Simulation summary

- Ca2InIrN (P4/mmm): r²SCAN wavelength (dip in reflectance) 500 nm, reflectance (dip in reflectance) 50 %
- Cl6RhTl (C2): r2SCAN+rVV10 field gradient Vzz (Tl) 9.88 ×10²¹ V/m², field gradient's asymmetry (Tl) 0.27, field gradient Vzz (Rh) -0.66 ×10²¹ V/m², field gradient's asymmetry (Rh) 0.22